Q: What does HSE06 hybrid DFT give for ZrNI (zirconium nitride iodide) (space group P2₁/m, No. 11)?
A: The computed smallest valence-to-conduction band separation at the same k-point is 2.69 eV.